Computed values

NaCd$_4$P$_3$ (R$\bar{3}$m), (11$\bar{2}$0) facet, 6.5 Å film
functional: PBEsol+D3(BJ)
remark: doubtful: the gap is so narrow that the bands may be crossed or inverted
calculated lowest direct band-gap energy E$_{dir}$: 0.047 eV

Ga6P5As (P31m), (10-10) surface, 17.4 Å film
functional: PBEsol+D3(BJ)
calculated lowest direct band-gap energy E$_{dir}$: 1.475 eV

IrAsTe (P2$_1$/c), (001) facet, 9.3 Å film
functional: LAK
calculated lowest direct band-gap energy E$_{dir}$: 0.386 eV

Cd$_2$HgSSe$_2$ (P3m1), (11$\bar{2}$0) facet, 10.6 Å film
functional: r²SCAN+SOC
calculated lowest direct band-gap energy E$_{dir}$: 1.254 eV